First-principles data

formula; symmetry; system; method; E_vac − EF [eV]
Zr5BN4; I4/m; (110) facet, terminated by ZrN over ZrN and ZrB; r2SCAN; 2.2